Simulation summary

Aurivillius-phase calcium bismuth tantalate (space group Cmc21) by r2SCAN, for its lowest face → E_surf 0.84 J m⁻²
Ta-Ga compound TaGa3 (space group I4/mmm) by vdW-DF-cx, for its lowest face → E_surf 1.45 J m⁻², electron work function 4.52 eV
L12 Pd3Au (space group Pm-3m) by r2SCAN, for its lowest face → E_surf 1.39 J m⁻², electron work function 5.29 eV
YAlO3 (space group Pnma) by r2SCAN, for its lowest face → E_surf 1.66 J m⁻², ionisation potential (IP) of the facet 6.65 eV
cesium hafnium sulfide (Cs6HfS4) (space group P63mc) by r2SCAN+rVV10, for its lowest face → E_surf 0.14 J m⁻², electron work function 1.84 eV